- Sn2CO6 in C222: GGA-PBE ΔE_f -1.04 eV/atom
- Sc6C5N in C2/m: optB88-vdW (remark: doubtful: it includes the strain energy of another functional's geometry) ΔE_f -0.68 eV/atom
- Al3GaP4 in P-43m: rSCAN ΔE_f -0.70 eV/atom
- silver antimony selenide in P4/mmm: GGA-PBE ΔE_f -0.12 eV/atom [measured: AgSbSe2 (Fm-3m): formation enthalpy = -91 kJ/mol (298 K, EMF)]
- Ba10InAl10Sn in Pmm2: r²SCAN+SOC (remark: doubtful: it includes the strain energy of another functional's geometry) ΔE_f -0.40 eV/atom
- Pb2NbSnO6 in P4/mmm: LDA ΔE_f -2.02 eV/atom
- NbSiC2 in P6_3mc: r²SCAN (remark: doubtful: it includes the strain energy of another functional's geometry) ΔE_f 0.02 eV/atom
- Rh2NiCu2Al5 in C2/m: RPBE ΔE_f -0.57 eV/atom
- Pb3SnZr2O9 in Cmmm: LAK (remark: doubtful: it includes the strain energy of another functional's geometry) ΔE_f -2.43 eV/atom
- TaNbP2 in P-6m2: PET-OMat-S (machine-learned potential) ΔE_f -0.96 eV/atom
- Ta2O4S in C2/m: optB86b-vdW (remark: doubtful: it includes the strain energy of another functional's geometry) ΔE_f -2.30 eV/atom
- Co3As4O14 in P-1: PBE+U ΔE_f -1.51 eV/atom
- Sr3Hf3Al2C2 in P-4m2: r²SCAN (remark: doubtful: it includes the strain energy of another functional's geometry) ΔE_f 0.04 eV/atom
- Pb4Sn2S4TeSe in Amm2: PET-OMAD-S (machine-learned potential) ΔE_f -0.44 eV/atom
- SrHfB4C4 in P4/m: revPBE (remark: doubtful: it includes the strain energy of another functional's geometry) ΔE_f -0.24 eV/atom
- CdHgTe2 in P-6m2, starting from the Amm2 structure: PET-MAD-S 1.6 (machine-learned potential) ΔE_f -0.25 eV/atom
- Al6N3PAs2 in Cm: PET-OMAD-S (machine-learned potential) ΔE_f -0.70 eV/atom
- ZrTaGe2Si2 in C2: MACE-MPA-0 (machine-learned potential) ΔE_f -0.40 eV/atom
- CeNi4Ge in Cmmm: optB86b-vdW (remark: doubtful: it includes the strain energy of another functional's geometry) ΔE_f -0.49 eV/atom
- MgCoTe2 in P-4m2: r²SCAN (remark: not the ground state; doubtful: it includes the strain energy of another functional's geometry) ΔE_f -0.36 eV/atom
- Hg4S2SeTe in R3m: PET-OMAD-S (machine-learned potential) ΔE_f -0.15 eV/atom
- CuPt-ordered InGaAs2 in R3m: PBE+rVV10L (remark: doubtful: it includes the strain energy of another functional's geometry) ΔE_f -0.23 eV/atom
- Zn2PI in P-6m2: GGA-PBE (remark: doubtful: it includes the strain energy of another functional's geometry) ΔE_f -0.08 eV/atom
- KLaHf2O6 in P4/mmm: r²SCAN ΔE_f -3.65 eV/atom